Computed values

WC run on CGeSi2 in #115, Si-site Al (next to 4 C), x_Al = 25% finished: mean density of states in a window of roughly ±0.4 eV centred on EF = 0.151 states/eV per atom
r2SCAN meta-GGA run on fcc Au finished: mean density of states in a window of roughly ±0.4 eV centred on EF = 0.295 states/eV per atom, free-carrier plasma energy averaged over all directions = 9.035 eV, direction-averaged ρλ = 8.630 10⁻¹⁶ Ω m² [experiment: plasma energy 8.6 eV (Drude fit to optical data)]
PBE+D3(BJ) run on Mo3Te8W in #6 finished: mean density of states in a window of roughly ±0.4 eV centred on EF = 0.348 states/eV per atom
r2SCAN+D3(BJ) run on alpha-OSn finished: mean density of states in a window of roughly ±0.4 eV centred on EF = 0.034 states/eV per atom
DFT (PBE) run on Hf3N4Zr in #123, neutral Zr vacancy, 32-site supercell finished: mean density of states in a window of roughly ±0.4 eV centred on EF = 0.265 states/eV per atom
r2SCAN+rVV10 run on D03-ordered AlFe3, neutral Fe vacancy (next to 8 Fe), 32-site supercell finished: mean density of states in a window of roughly ±0.4 eV centred on EF = 0.676 states/eV per atom, DOS spin polarization near EF = -47.76 %, net μ_spin per cell = 57.45 μB, maximum local spin moment = 2.796 μB
DFT (PBE) run on CoFe2Ni2 in #8, Fe-site Mn (next to 2 Co, 4 Fe and 6 Ni), x_Mn = 25% (remark: doubtful: the average over energy may be far from the value at the Fermi level itself, and can even change the other way) finished: mean density of states in a window of roughly ±0.4 eV centred on EF = 1.141 states/eV per atom
DFT (PBE) run on AsGaInN in #156 finished: mean density of states in a window of roughly ±0.4 eV centred on EF = 0.119 states/eV per atom
DFT (PBE) run on Ca3ZnCu2O6 in P2/m, N substituting for O (site 3 of 4), 4.17% N finished: mean density of states in a window of roughly ±0.4 eV centred on EF = 0.212 states/eV per atom
WC run on zinc-blende BiGa, Bi-site Se, x_Se = 6.25% finished: mean density of states in a window of roughly ±0.4 eV centred on EF = 0.132 states/eV per atom
DFT (PBEsol) run on C2Ge2Si3Sn in #25, +3% biaxial strain in the (001) plane, indexed on the ordered cell finished: mean density of states in a window of roughly ±0.4 eV centred on EF = 0.234 states/eV per atom
optB88-vdW run on MoS3TaTe in #156 (remark: doubtful) finished: mean density of states in a window of roughly ±0.4 eV centred on EF = 0.388 states/eV per atom